Computed values

We ran r2SCAN on a Zn atom (bonded to 5 O; 3.12 Å from the defect) at interstitial H (charge -1; as H on metal; nearest metals Zn at 1.6 Å, In at 2.0 Å, Zn at 2.7 Å, Zn at 2.8 Å and Zn at 3.1 Å) in amorphous indium gallium zinc oxide with an atomic ratio of In:Ga:Zn = 4:2:3 (remark: not checked against measurements; a learned potential made the glass; usually not the lowest form at this charge; includes a lasting rearrangement of the glass; without the cell's charged background, about 0.2 eV higher per unit of positive charge; with the core hole its sign may differ) and found that its initial-state Zn 1s binding-energy shift (relative to its element's mean in the defect-free film) is -0.95 eV and its initial-state Zn 1s binding-energy shift (relative to the same atom without the defect) is -0.22 eV.

When the reaction Hf(N(CH3)2)4(g) + 4 SiH2I2(g) → HfSi2(s) + 2 SiI4(g) + 4 CH3NCH2(g) + 6 H2(g) is calculated with RPBE//rev-vdW-DF2 (remark: this method missed its lab check, putting depositions too far uphill), the electronic reaction energy is 4.42 eV, the reaction free energy with each gas at 1 bar (200 °C) is -0.28 eV, the reaction free energy with each gas at 1 bar (300 °C) is -1.10 eV and the reaction free energy with each gas at 1 bar (400 °C) is -1.93 eV.

When the O-Si pair (O_{As}–Si_{Ga}) in zincblende GaAs in #216 (charge 0, Cs symmetry, local vibrational mode: the highest of 4, shared by the defect's O and Si) is calculated with r2SCAN, the harmonic wavenumber is 884 cm-1, the harmonic wavenumber (64-site cell, one k-point) is 884 cm-1, the harmonic wavenumber (³⁰Si in place of ²⁸Si at the defect's Si) is 874 cm-1 and the harmonic wavenumber (¹⁸O in place of ¹⁶O at the defect's O) is 851 cm-1.

When rhenium impurity atoms dissolved in Os in #194 is calculated with RPBE on r2SCAN geometries (remark: the same calculation in r2SCAN missed its lab check on differences between solutes), the equilibrium activation energy of diffusion by vacancies, from its most stable site is 6.11 eV.